DFT results

## GaN capped with Si3N4 on its polar surfaces, model's 3 N atoms bonded to three Ga in the GaN in a stack
PBEsol on HSE06 geometries results
remark: atoms' shifts narrowly missed their lab check; one small model of the interface
mean initial-state N 1s binding-energy shift (relative to the mean line inside the GaN): -1.05 eV
lowest initial-state N 1s binding-energy shift (relative to the mean line inside the GaN): -1.16 eV
highest initial-state N 1s binding-energy shift (relative to the mean line inside the GaN): -0.83 eV

## gas-phase ligand-exchange reaction CuCl + AlH(CH3)2 → CuH + Al(CH3)2Cl
ωB97M-V//ωB97X-D3(BJ) results
remark: not checked against measurements
reaction enthalpy at 298 K: -52.1 kJ/mol
Gibbs energy of reaction at 100 °C and 1 bar: -48.7 kJ/mol
Gibbs energy of reaction at 200 °C and 1 bar: -47.8 kJ/mol
Gibbs energy of reaction at 300 °C and 1 bar: -46.9 kJ/mol
Gibbs energy of reaction at 400 °C and 1 bar: -46.0 kJ/mol

## [Pt(NH3)2(H2O)2]2+ in water, square planar, S = 0
B3LYP-D4/C-PCM with 12 explicit outer waters results
mean bond length from Pt to ammonia: 2.034 Å
mean bond length from Pt to water: 2.080 Å
number of hydrogen bonds donated to the outer waters: 8
number of hydrogen bonds accepted from the outer waters: 2

## single Rh adatom at a B-type step on Rh(111) with 50% Mn in the edge row, at every other site
transition-state theory on PBEsol results
remark: the same calculation in r2SCAN+rVV10 missed its lab check on barriers; the adatom is metastable, as it's lower once it enters or rearranges the surface; the added element's arrangement is assumed; the prefactor is assumed, and may be tenfold off; only a scale, as the barrier is under 3 kT
rate per path of descending the step by exchange (25 °C): 3.5e+11 s⁻¹
rate per path of descending the step by exchange (100 °C): 5e+11 s⁻¹
rate per path of descending the step by exchange (250 °C): 7.7e+11 s⁻¹
rate per path of descending the step by exchange (400 °C): 9.8e+11 s⁻¹

## aqueous reaction with reactants Si(OH)(CH3)2(OSiH3) and H2O and products Si(OH)2(CH3)2 and SiH3(OH), purely implicit solvation in pure water, undissociated molecules at 1 M
PBE0-D3(BJ)/SMD//B3LYP-D4 results
remark: checked against only a few measurements
Gibbs energy of reaction at 25 °C: 7.6 kJ/mol

## reaction [RuCl2(CO)3]2(g) + 13 SiH2Cl2(g) → Ru2Si3(s) + 10 SiHCl3(g) + 6 CO(g) + 8 H2(g)
CCSD(T) with measured sublimation enthalpies and rev-vdW-DF2's formation energy of the solid results
reaction enthalpy at 298 K: -3.20 eV

## free-standing BiOCl monolayer with Bi at the O site
dielectric-dependent range-separated hybrid r2SCAN results
remark: a further charge may be stable
most stable charge with Fermi level in mid gap: 1 e
highest stable charge: 1 e
lowest stable charge: -2 e

## SiC (polytype 3C, space group F-43m, dopant Sb, C-site dopant occupancy 3.7%, concentration 1.8×10²¹ cm⁻³), non-SOC calculation, ordered array of neutral impurities, host at its undoped r2SCAN lattice constants
HSE06 on r2SCAN geometries results
remark: this method missed its lab check
theoretical change in the band gap (undoped host with as many electrons in jellium): -0.076 eV
optical effective mass (undoped host with as many electrons in jellium): 0.363 m_e
unscreened plasma energy (undoped host with as many electrons in jellium): 2.61 eV

## Al(CH3CH(CH2)CH3)F2 on the Al/Rh-terminated RhAl(110) surface
detailed balance with unit sticking on rev-vdW-DF2 results
remark: this method missed its lab check on binding energies
log10 of the desorption rate constant in s⁻¹ (200 °C): -2.5
log10 of the desorption rate constant in s⁻¹ (300 °C): 1.1
log10 of the desorption rate constant in s⁻¹ (400 °C): 3.6

## gaseous InH2(NHMe)⁻, doublet, anion of: dihydrido(methylamido)indium
ωB97X-D3(BJ) results
In-H distance (center to ligand): 1.787 Å
In-N distance: 2.135 Å
H-In-H angle: 114 degrees
smallest H-In-N angle: 106 degrees
largest H-In-N angle: 107 degrees

## Mo(NH2)(HI)I3 adsorbed on Mo/N-terminated β-Mo2N(001)
optB88-vdW//rev-vdW-DF2 results
remark: the same calculation in rev-vdW-DF2 missed its lab check; the program warned about an electronic state; some starts fell apart, so it may be short-lived
formation energy (against Mo(s), HI(g), NH3(g) and H2(g)): -7.32 eV

## the gas-phase oxidative addition Rh(acac) + NH3 → RhH(acac)(NH2), acac: acetylacetonate
ωB97M-V//ωB97X-D3(BJ) results
remark: this method missed its lab check on transition metals' reaction enthalpies; a ground state's spin is unsure
reaction enthalpy at 298 K: -58.4 kJ/mol
Gibbs energy of reaction at 100 °C and 1 bar: 2.0 kJ/mol
Gibbs energy of reaction at 200 °C and 1 bar: 18.5 kJ/mol
Gibbs energy of reaction at 300 °C and 1 bar: 34.8 kJ/mol
Gibbs energy of reaction at 400 °C and 1 bar: 50.9 kJ/mol